First-principles data

O at the coincidence interface of Mo(110) with TiN(001), one solute atom per 0.84 nm², matched at 12:10 surface cells, rotated by 26.2°, TiN strained by -1.9% and -4.1% by RPBE (remark: the same calculation in r2SCAN missed its lab check; an idealized interface, with no sites tried inside the TiN; the fracture surfaces are metastable) => free-surface minus interface segregation energy per solute atom (Rice-Wang, negative = embrittling), with the solute on the Mo fracture surface -1.89 eV
interstitial F at the coincidence interface of RuAl(110) with N-terminated TiN(111), 1 solute per 1.64 nm², 13:21 surface unit cell match, twist angle 11.3°, TiN strain 1.7% and -1.2% by PBEsol (remark: the same calculation in r2SCAN missed its lab check; an idealized interface, with no sites tried inside the TiN; a lower, rearranged form isn't counted) => free-surface minus interface segregation energy per solute atom (Rice-Wang, negative = embrittling), with the solute on the RuAl fracture surface -2.66 eV